Calculated properties

Formula & System & Theory & Electron effective mass m* [m0] \\
\hline
ordered WSe$_{1.5}$Te$_{0.5}$ & two-dimensional crystal & DFT (PBEsol) & 0.39 \\